DFT results

Formula	System	Method	Remark	(0/-1) charge transition level above the VBM of 4H-SiC [eV]	(-1/-2) charge transition level above the VBM of 4H-SiC [eV]
C vacancy near the interface of SiO2 on 4H-SiC(11-20)	3.8 Å into the 4H-SiC from interface 1, at a site bonded to 4 Si	HISS	one site in one model; a metastable level in HSE06; the same calculation in HSE06 missed its lab check	3.25	3.24